First-principles data

Compound	Symmetry	System	Method	Remark	Mass-weighted structural difference ΔQ = (Σ m<sub>i</sub> ΔR_i²)^½ between charge states 0 and -1 [amu^½ Å]	Largest shift in atomic position between the relaxed 0 and -1 charge states [Å]
4H-SiC	P63mc	C on Si's site next to Mg on Si's site, on the hexagonal site of Si and the quasi-cubic site of Si, net spin 2 μB at charge 0 and 1 μB at charge -1, in a metastable form at charge -1	HSE06	the spin is unsure	0.77	0.07